wurtzite AlN [No. 186], complex formed by a substitutional Zr impurity at the Al site and a substitutional Mg impurity at the Al site, charge +1, spin 1/2, about Cs symmetry, nucleus: Al with 4 N at 1.87 to 1.91 Å, 1.91 Å from the atom with the most spin by HSE06 hybrid DFT (remark: the isotropic part lacks core polarization) -> ²⁷Al isotropic hyperfine coupling constant -26.3 MHz, b(²⁷Al) = (A∥ − A_iso)/2 1.03 MHz
α-Al2O3 [R-3c], Ga on Al's site next to a vacancy of Al, charge -1, spin 1, about C1 symmetry, nucleus: Al with 6 O at 1.83 to 1.96 Å, 1.87 Å from the atom with the most spin by DD-PBE0 on HSE06 geometries (remark: the isotropic part lacks core polarization) -> ²⁷Al isotropic hyperfine coupling constant -12.3 MHz, b(²⁷Al) = (A∥ − A_iso)/2 0.64 MHz